{"formula": "Si2CGe", "sg": "Pmn21", "case": "+0.75% biaxial strain in the (001) plane", "xc": "PBEsol", "lattice parameter a [angstrom]": 3.323, "lattice parameter b [angstrom]": 6.447, "length of lattice vector c [angstrom]": 5.562, "calculated density [g/cc]": 3.924, "avg. NN distance rNN [angstrom]": 2.034, "distance from carbon to the closest atom in its first coordination shell [angstrom]": 1.928}